First-principles data

HSE06 predicts that a Ga-on-Sn substitution in rutile SnO2 in P42/mnm (charge +1, spin 1, about C2v symmetry) has a total spin-up minus spin-down population of the Ga atoms of -0.01 electrons, a total spin-up minus spin-down population of the O atoms of 2.04 electrons and a total spin-up minus spin-down population of the Sn atoms of -0.03 electrons.

HSE06 predicts that a defect pair of a N-on-O substitution and a N-on-O substitution in monoclinic Ga2O3 (charge: -1 e, spin: 1/2, sites: O (CN 3, avg. O–Ga 1.87 Å) and O (CN 3, avg. O–Ga 1.87 Å), point group: ~C_2h) (remark: this charge is never the stable one) has a total spin-up minus spin-down population of the Ga atoms of -0.01 electrons, a total spin-up minus spin-down population of the N atoms of 0.97 electrons and a total spin-up minus spin-down population of the O atoms of 0.04 electrons.

DD-PBE0 on HSE06 geometries gives a defect pair of a vacant Ga site and a Si-on-Ga substitution in wurtzite GaN in P63mc (charge state +1, total spin 3/2, approximate point group C1) (remark: a state with opposed spins is lower; the ground state is unsure) a total spin-up minus spin-down population of the Ga atoms of -0.03 electrons, a total spin-up minus spin-down population of the N atoms of 3.03 electrons and a total spin-up minus spin-down population of the Si atoms of 0.00 electrons.

r2SCAN on HSE06 geometries gives a defect pair of a Zn-on-Ga antisite defect and a N-on-O substitution in ZnGaInO4 in P2/m (S = 1/2 center in charge state +1 on the O site (2 Ga + 2 Zn, d_avg = 1.99 Å), symmetry close to Cs, host with ordered rows of Ga and Zn) (remark: this charge is never the stable one) a total spin-up minus spin-down population of the Ga atoms of 0.00 electrons, a total spin-up minus spin-down population of the In atoms of 0.00 electrons, a total spin-up minus spin-down population of the N atoms of 0.52 electrons, a total spin-up minus spin-down population of the O atoms of 0.41 electrons and a total spin-up minus spin-down population of the Zn atoms of 0.07 electrons.

DD-PBE0 on HSE06 geometries gives a defect pair of a vacant P site and a vacant Ga site in zincblende GaP (-1 charge state, S = 1/2, symmetry close to Cs) (remark: this charge is never the stable one) a total spin-up minus spin-down population of the Ga atoms of 0.73 electrons and a total spin-up minus spin-down population of the P atoms of 0.27 electrons.

DD-PBE0 on HSE06 geometries predicts that a defect pair of In on a lattice site and Ga on a lattice site in diamond cubic Si in Fd-3m (-1 charge state, S = 1/2, near-C3v symmetry) has a total spin-up minus spin-down population of the Ga atoms of 0.26 electrons, a total spin-up minus spin-down population of the In atoms of 0.21 electrons and a total spin-up minus spin-down population of the Si atoms of 0.53 electrons.

r2SCAN on HSE06 geometries predicts that a defect pair of a N-on-O substitution and a Ga-on-Si substitution in α-quartz SiO2 in P3221 (charge state -1, total spin 1/2, approximate point group C1) has a total spin-up minus spin-down population of the Ga atoms of 0.00 electrons, a total spin-up minus spin-down population of the N atoms of 0.90 electrons, a total spin-up minus spin-down population of the O atoms of 0.09 electrons and a total spin-up minus spin-down population of the Si atoms of 0.01 electrons.

r2SCAN on HSE06 geometries predicts that Ga on In's site next to a vacancy of In in bixbyite In2O3 in Ia-3 (charge 0, spin 1/2, on the In site with 6 O at a mean 2.19 Å and the In site with 6 O at a mean 2.19 Å, about C1 symmetry) has a total spin-up minus spin-down population of the Ga atoms of 0.00 electrons, a total spin-up minus spin-down population of the In atoms of -0.01 electrons and a total spin-up minus spin-down population of the O atoms of 1.01 electrons.

r2SCAN on HSE06 geometries gives a defect pair of a vacant Zn site and a Ga-on-Zn substitution in wurtzite ZnO (net charge +1, S = 1 spin state, roughly Cs-symmetric) a total spin-up minus spin-down population of the Ga atoms of 0.00 electrons, a total spin-up minus spin-down population of the O atoms of 1.83 electrons and a total spin-up minus spin-down population of the Zn atoms of 0.17 electrons.

DD-PBE0 on HSE06 geometries predicts that Ga on Hf's site in HfZrO4 in Pc (polar orthorhombic phase, Hf and Zr in alternate (001) planes, charge 0, spin 1/2, about C1 symmetry) (remark: a lower, rearranged state exists) has a total spin-up minus spin-down population of the Ga atoms of -0.01 electrons, a total spin-up minus spin-down population of the Hf atoms of -0.01 electrons, a total spin-up minus spin-down population of the O atoms of 1.03 electrons and a total spin-up minus spin-down population of the Zr atoms of -0.01 electrons.